Computed values

## zinc-blende ZnS, P replacing S (P$_{S}$), q = +3, point group C1
r2SCAN results
remark: the defect has a further local mode, which wasn't calculated; the cell may be too small
mean distance from P to 2 S neighbours (for the defect's P, 64-site cell, one k-point): 2.180 Å
net spin moment: 0 μB